Calculated properties

At the BEEF-vdW level, Nb2VMoC4 (R3m) shows an electronic DOS in a window of about ±0.2 eV centered on the Fermi energy of 0.485 states/eV per atom.
According to rVV10, ZrSnPt3Se10 (P3m1) (at 3 GPa) has a V/N of 22 Å³ per atom.
According to TM, HfSnO4 (Cmmm) (at 6 GPa) has a calculated Eg of 2.7 eV.
At the HSE06 hybrid DFT level, YZrIr2Al (I-4m2) (+2.4% axial strain in the [001] direction) shows a V/N of 20 Å³ per atom.